{"formula": "CHOH* on PF3-precovered Ru(0001), 2.9 PF3 nm⁻²", "case": "surface cell area 1.02 nm²", "xc": "rev-vdW-DF2", "remark": "an adsorbed state may be short-lived", "net Bader charge on the adsorbate [e]": -0.32, "work function change on adsorption [eV]": -0.27, "highest harmonic wavenumber of the adsorbate [cm-1]": 3493}
{"formula": "SiHI2 on Br-covered, Si-terminated TiSi2(111) (C54 phase, Br coverage 8.8 nm⁻²)", "case": "surface cell area 1.36 nm²", "xc": "rev-vdW-DF2", "remark": "the surface itself rearranges; the layer rearranges into a lower form than its reference; an adsorbed state may be short-lived; the layer has a lower arrangement that the search missed; the search may have missed a lower arrangement of the layer; may include a further rebuilding of the surface; the layer is metastable", "net Bader charge on the adsorbate [e]": -0.04, "work function change on adsorption [eV]": 0.23, "highest harmonic wavenumber of the adsorbate [cm-1]": 2148}